DFT results

r2SCAN gives the Sr-Au-Zn-Sn compound SrAuZnSn<sub>2</sub> (space group I-4m2, No. 119) a V<sub>zz</sub>(Au) of -10.1 ×10²¹ V/m² and an EFG asymmetry parameter η at the Au site of 0.00.
r²SCAN+rVV10 gives Tl<sub>3</sub>BiSb<sub>2</sub>Te<sub>6</sub> (space group C2/m, No. 12) a V<sub>zz</sub>(Bi) of -1.48 ×10²¹ V/m², an EFG asymmetry parameter η at the Bi site of 0.16, a magnitude of e²qQ/h at the Bi site of 15.1 MHz, a frequency of the uppermost Bi NQR line of 2.51 MHz, a V<sub>zz</sub>(Sb) of -0.71 ×10²¹ V/m² and an EFG asymmetry parameter η at the Sb site of 0.09.
r2SCAN gives the Sr-Ir-Pd-Ga compound Sr<sub>2</sub>IrPd<sub>3</sub>Ga<sub>4</sub> (space group P-4m2, No. 115) a V<sub>zz</sub>(Ir) of 12.0 ×10²¹ V/m² and an EFG asymmetry parameter η at the Ir site of 0.00.
r2SCAN gives Ca2PdAu6 (space group P-3m1) a V<sub>zz</sub>(Au) of -20.2 ×10²¹ V/m², an EFG asymmetry parameter η at the Au site of 0.57, a magnitude of e²qQ/h at the Au site of 267 MHz and a frequency of the uppermost Au NQR line of 141 MHz.
r2SCAN gives Rh2IrIn4 (space group R-3m) a V<sub>zz</sub>(Ir) of -1.26 ×10²¹ V/m², an EFG asymmetry parameter η at the Ir site of 0.00, a magnitude of e²qQ/h at the Ir site of 24.8 MHz and a frequency of the uppermost Ir NQR line of 12.4 MHz.
r2SCAN gives Zr<sub>4</sub>AuGeC<sub>2</sub> (space group P-6m2, No. 187) a V<sub>zz</sub>(C) of 0.05 ×10²¹ V/m².
r2SCAN predicts that the Ba-Sr-In compound Ba<sub>2</sub>Sr<sub>3</sub>In<sub>2</sub> (space group C2/m, No. 12) has a V<sub>zz</sub>(Ba) of 3.68 ×10²¹ V/m², an EFG asymmetry parameter η at the Ba site of 0.18, a magnitude of e²qQ/h at the Ba site of 21.0 MHz, a frequency of the uppermost Ba NQR line of 10.6 MHz, a V<sub>zz</sub>(In) of -8.18 ×10²¹ V/m² and an EFG asymmetry parameter η at the In site of 0.92.
r2SCAN predicts that TaPtSi (space group Pnma) has a V<sub>zz</sub>(Pt) of -5.74 ×10²¹ V/m² and an EFG asymmetry parameter η at the Pt site of 0.40.
r2SCAN gives yttrium gold silicide (Y<sub>2</sub>AuSi<sub>3</sub>) (space group Fmmm, No. 69) a V<sub>zz</sub>(Au) of 5.02 ×10²¹ V/m², an EFG asymmetry parameter η at the Au site of 0.13, a magnitude of e²qQ/h at the Au site of 66.4 MHz and a frequency of the uppermost Au NQR line of 33.3 MHz.
r2SCAN gives the Ti-Mn-Pt compound Ti<sub>2</sub>MnPt (space group P4/mmm, No. 123) a V<sub>zz</sub>(Pt) of -19.9 ×10²¹ V/m² and an EFG asymmetry parameter η at the Pt site of 0.00.
r2SCAN gives niobium gold carbide (Nb<sub>3</sub>AuC) (space group Cmcm, No. 63) a V<sub>zz</sub>(Au) of 28.0 ×10²¹ V/m², an EFG asymmetry parameter η at the Au site of 0.73, a magnitude of e²qQ/h at the Au site of 370 MHz, a frequency of the uppermost Au NQR line of 201 MHz and an EFG asymmetry parameter η at the C site of 0.40.
r2SCAN predicts that CuAu2 (space group I4/mmm) has a V<sub>zz</sub>(Au) of 4.22 ×10²¹ V/m² and an EFG asymmetry parameter η at the Au site of 0.00.
r2SCAN predicts that Ba2Au2Sn3 (space group Cmcm) has a V<sub>zz</sub>(Au) of -11.1 ×10²¹ V/m², an EFG asymmetry parameter η at the Au site of 0.95, a magnitude of e²qQ/h at the Au site of 147 MHz and a frequency of the uppermost Au NQR line of 84.0 MHz.
r2SCAN gives BaAu2Sn4 (space group P42/mnm) a V<sub>zz</sub>(Ba) of 1.04 ×10²¹ V/m², a V<sub>zz</sub>(Au) of 5.41 ×10²¹ V/m² and an EFG asymmetry parameter η at the Au site of 0.33.
r2SCAN predicts that magnesium gold fluoride (MgAu<sub>2</sub>F<sub>8</sub>) (space group P2<sub>1</sub>/c, No. 14) has a V<sub>zz</sub>(Au) of -25.7 ×10²¹ V/m² and an EFG asymmetry parameter η at the Au site of 0.11.
r2SCAN gives the Ba-Ir-Ag-In compound BaIrAgIn<sub>2</sub> (space group P4/mmm, No. 123) a V<sub>zz</sub>(Ir) of -3.10 ×10²¹ V/m² and an EFG asymmetry parameter η at the Ir site of 0.00.
r2SCAN gives Sc6Ni5Pt (space group Cmmm) a V<sub>zz</sub>(Pt) of -1.56 ×10²¹ V/m² and an EFG asymmetry parameter η at the Pt site of 0.38.
r2SCAN predicts that the Y-Pt-Cu compound YPtCu (space group P-6m2, No. 187) has a V<sub>zz</sub>(Pt) of 17.7 ×10²¹ V/m² and an EFG asymmetry parameter η at the Pt site of 0.00.
r2SCAN predicts that FeRh6Pt (space group P-6m2) has a V<sub>zz</sub>(Pt) of -0.70 ×10²¹ V/m² and an EFG asymmetry parameter η at the Pt site of 0.38.
r2SCAN gives Sc4MgIr2Cu (space group R-3m) a V<sub>zz</sub>(Ir) of -1.40 ×10²¹ V/m² and an EFG asymmetry parameter η at the Ir site of 0.00.
r2SCAN predicts that the Mg-Pt-In compound Mg<sub>3</sub>Pt<sub>2</sub>In (space group Cmmm, No. 65) has a V<sub>zz</sub>(Pt) of 7.28 ×10²¹ V/m² and an EFG asymmetry parameter η at the Pt site of 0.66.
r2SCAN gives cesium mercury cadmium fluoride (Cs<sub>3</sub>HgCd<sub>2</sub>F<sub>9</sub>) (space group P-3m1, No. 164) a V<sub>zz</sub>(Hg) of -0.74 ×10²¹ V/m², an EFG asymmetry parameter η at the Hg site of 0.00, a magnitude of e²qQ/h at the Hg site of 6.89 MHz and a frequency of the uppermost Hg NQR line of 3.44 MHz.
r²SCAN+rVV10 predicts that La<sub>4</sub>AuAsSe<sub>2</sub> (space group P2/m, No. 10) has a V<sub>zz</sub>(Au) of -11.9 ×10²¹ V/m², an EFG asymmetry parameter η at the Au site of 0.94, a magnitude of e²qQ/h at the Au site of 157 MHz and a frequency of the uppermost Au NQR line of 89.7 MHz.
r2SCAN gives Pt2GaSn (space group Pnma) a V<sub>zz</sub>(Pt) of -24.4 ×10²¹ V/m² and an EFG asymmetry parameter η at the Pt site of 0.22.
r2SCAN gives the Pd-Pt-Ag-Au compound PdPtAgAu (space group R3m, No. 160) a V<sub>zz</sub>(Pt) of -8.33 ×10²¹ V/m² and an EFG asymmetry parameter η at the Pt site of 0.00.
r²SCAN+rVV10 predicts that magnesium mercury selenide (MgHgSe<sub>2</sub>) (space group P3m1, No. 156) has a V<sub>zz</sub>(Hg) of -1.35 ×10²¹ V/m² and an EFG asymmetry parameter η at the Hg site of 0.00.
r2SCAN gives CaHfPt (space group P4/nmm) a V<sub>zz</sub>(Hf) of 13.7 ×10²¹ V/m².
r2SCAN predicts that Hf2Pt2In (space group P4/mbm) has a V<sub>zz</sub>(Hf) of 24.2 ×10²¹ V/m², an EFG asymmetry parameter η at the Hf site of 0.35, a magnitude of e²qQ/h at the Hf site of 1973 MHz, a frequency of the uppermost Hf NQR line of 418 MHz, a V<sub>zz</sub>(Pt) of 20.9 ×10²¹ V/m² and an EFG asymmetry parameter η at the Pt site of 0.93.
r2SCAN gives the Gd-Mg-Hg-Zn compound Gd<sub>3</sub>Mg<sub>3</sub>Hg<sub>2</sub>Zn (space group P-62m, No. 189) a V<sub>zz</sub>(Hg) of 15.0 ×10²¹ V/m², an EFG asymmetry parameter η at the Hg site of 0.26, a magnitude of e²qQ/h at the Hg site of 141 MHz and a frequency of the uppermost Hg NQR line of 71.1 MHz.
r2SCAN gives the Sr-Pt-Ga compound Sr<sub>2</sub>PtGa<sub>3</sub> (space group Fmmm, No. 69) a V<sub>zz</sub>(Pt) of 32.3 ×10²¹ V/m² and an EFG asymmetry parameter η at the Pt site of 0.14.
r2SCAN predicts that Ta4AuZnC2 (space group P-6m2) has a V<sub>zz</sub>(C) of 0.14 ×10²¹ V/m².
r2SCAN predicts that the Mg-Pt-Sn compound Mg<sub>3</sub>Pt<sub>4</sub>Sn (space group I4/mmm, No. 139) has a V<sub>zz</sub>(Pt) of 12.4 ×10²¹ V/m² and an EFG asymmetry parameter η at the Pt site of 0.46.